First-principles data

SnSb2Te4, nanosheet, in-plane strain: +0.8%, biaxial by HSE06 (remark: doubtful: the step to a band edge, which was taken from another method's bands, may not hold here) → ionization energy 5.29 eV
YInTe2Cl2, nanosheet by PBEsol (remark: doubtful) → ionization energy 5.79 eV
magnesium iodide (MgI2), nanosheet, uniaxial ΔL/L0 = +1.6% along the in-plane direction orthogonal to a shortest lattice vector by PBEsol → ionization energy 6.39 eV
GeBi2SeTe3, nanosheet by rVV10 (remark: doubtful) → ionization energy 4.83 eV
GeBi2Se2Te2, nanosheet by PBE (remark: doubtful) → ionization energy 6.09 eV
ordered InSe0.5S0.5, nanosheet by WC (remark: doubtful) → ionization energy 5.56 eV
SnSSe, sheet by PBE+SOC (remark: doubtful) → ionization energy 5.93 eV
GaSe, sheet, -0.8% biaxial strain in its plane by PBE → ionization energy 5.84 eV
Sb2SeTe2, nanosheet by PBEsol (remark: doubtful) → ionization energy 4.96 eV
magnesium indium selenide (MgIn2Se4), nanosheet by r2SCAN → ionization energy 5.57 eV
In2GaTe3, nanosheet, with the lattice vectors of In2GaSe3 by HSE06@PBE → ionization energy 4.94 eV
Mo2S3Te, sheet, -3% biaxial strain in its plane by PBEsol → ionization energy 4.97 eV
hafnium disulfide (HfS2), nanosheet by HSE06 → ionization energy 6.90 eV
Re3Te2Se2Br, nanosheet, in-plane strain: +0.5%, biaxial by HSE06@PBE → ionization energy 6.30 eV
Hf2ZrS2Se4, nanosheet, in-plane strain: +2%, biaxial by LDA → ionization energy 6.09 eV
ordered W0.5Mo0.5Se2, nanosheet by LDA+SOC → ionization energy 5.35 eV